First-principles data

At the BEEF-vdW level, an arsenic-for-nitrogen substitution (site 4 of 6) in NbW6CN6 (space group P3m1, No. 156) (with 4.17% arsenic) (remark: doubtful: the cells may differ in a second way, such as a distortion that only some of them made, so their differences needn't come from the stated change) shows a D(E) averaged from about 0.4 eV below to about 0.4 eV above E_F of 0.396 states/eV per atom. At the LDA level, a sheet of CoTe (space group P4/nmm) (4 layers) shows a calculated energy gap of 0.0 eV. According to GGA-PBEsol, the (100) facet of CaNiSiGe2 (space group I4mm, No. 107) (4.2 Å thick layer) has a surface formation energy of 1.0 J m⁻². At the HSE level, a silicon-for-carbon substitution (site 2 of 2) in Lu4B3C4 (space group P2/m, No. 10) (on 1 of 16 sublattice sites) (remark: doubtful: the cells may differ in a second way, such as a distortion that only some of them made, so their differences needn't come from the stated change) shows a D(E) averaged from about 0.4 eV below to about 0.4 eV above E_F of 0.135 states/eV per atom.